{"compound": "AlH(ads) on Al3Ti(110) with Al termination", "method": "rev-vdW-DF2", "d_min(Al–Ti), adsorbate Al to surface Ti [Å]": 2.56, "shortest bond from adsorbate Al to surface Al [Å]": 2.90, "aluminum–hydrogen bond length in the adsorbate [Å]": 1.60}
{"compound": "Al(CH3)Cl2 adsorbed on Al-terminated γ-TiAl(110)", "method": "rev-vdW-DF2", "d_min(Al–Ti), adsorbate Al to surface Ti [Å]": 2.82, "shortest bond from adsorbate Al to surface Al [Å]": 2.91, "d_min(Cl–Al), adsorbate Cl to surface Al [Å]": 2.34, "aluminum–carbon bond length in the adsorbate [Å]": 1.97, "carbon–hydrogen bond length in the adsorbate [Å]": 1.10, "aluminum–chlorine bond length in the adsorbate [Å]": 2.41}